Computed values

| compound | system | method | remark | Fermi contact coupling A_iso of ¹⁷O [MHz] | smallest-magnitude principal component of the oxygen-17 hyperfine interaction [MHz] | ¹⁷O hyperfine principal value (intermediate in magnitude) [MHz] | largest-magnitude principal component of the oxygen-17 hyperfine interaction [MHz] |
|---|---|---|---|---|---|---|---|
| low-density amorphous structure of InGaZnO4 at 5.53 grams per cubic centimetre | O atom (neighbours Zn at 2.04 Å (which has 4 O), In at 2.17 Å (5 O), In at 2.22 Å (5 O), In at 2.30 Å (4 O); 2.48 Å from the defect) at an O vacancy (charge +1; the missing O was bonded to 3 In; nearest metals In at 2.1 Å, In at 2.3 Å, In at 2.4 Å, Ga at 3.6 Å and Zn at 3.7 Å) | HSE06 on r2SCAN geometries | not checked against measurements; a learned potential made the glass; this form is never the stable one in HSE06 | -105 | -93.0 | -93.0 | -131 |